First-principles data

compound; symmetry; system; method; magnetic moment [μB per atom]
manganese disulfide; Fd-3m, No. 227; -; LDA; 0.96
copper chromium diselenide; R3m, No. 160; (11-20) slab, t_film = 7.3 Å; LDA; 0.75